Computed values

L12 CdPt3 was studied in rSCAN (remark: doubtful), where its average band velocity magnitude at E_F equals 4.227 10⁵ m/s.

GaPdHf (#187) was studied in DFT-HSE06 (remark: doubtful), where its average band velocity magnitude at E_F equals 5.241 10⁵ m/s.

Within PBEsol+SOC, AlMgZr2 (#65) (cell parameters taken from Zr2ZnAl) (remark: doubtful) is found to have an average band velocity magnitude at E_F of 3.215 10⁵ m/s.

Within DFT (LDA), ordered LuTe0.5S0.5 (#160) is found to have an average band velocity magnitude at E_F of 3.258 10⁵ m/s.

Within rSCAN, GaWTaTi (#216) (cell parameters taken from TiTaWAl) (remark: doubtful) is found to have an average band velocity magnitude at E_F of 1.840 10⁵ m/s.

Within rSCAN, LaScS2 (R3m) (on the lattice of LaYS2) (remark: doubtful) is found to have an average band velocity magnitude at E_F of 2.990 10⁵ m/s.

InSc (P4/mmm) was studied in optPBE-vdW (remark: doubtful), where its average band velocity magnitude at E_F equals 2.866 10⁵ m/s.

Within DFT-r2SCAN, ZnAgGaPt (#99) (remark: doubtful) is found to have an average band velocity magnitude at E_F of 9.227 10⁵ m/s.

Within rev-vdW-DF2, LaCu (R-3m) (remark: doubtful) is found to have an average band velocity magnitude at E_F of 2.917 10⁵ m/s.

RhTi2 (#139) (biaxial ε_∥ = -1.2%, (001) plane) was studied in DFT-PBEsol, where its average band velocity magnitude at E_F equals 4.320 10⁵ m/s, its strain energy equals 4.058 meV atom⁻¹ and its average of the two in-plane principal stresses (tension taken as positive) equals -3.667 GPa.

AlCa3 (#123) (cell parameters taken from Ca3Mg) was studied in DFT-PBEsol, where its average band velocity magnitude at E_F equals 2.400 10⁵ m/s.

Within GW (G₀W₀@PBEsol), LiCu (#221) (remark: doubtful) is found to have an average band velocity magnitude at E_F of 9.113 10⁵ m/s.